Computed values

Within r2SCAN+SOC, CaY2PtO6 [No. 14] is found to have a spin-orbit-induced spin splitting in the valence band of 0.00 meV, a coefficient α of the SOC-induced valence-band spin splitting of 0.00 eV Å, a CB spin splitting of 0.00 meV and a spin-splitting strength α in the conduction band of 0.00 eV Å.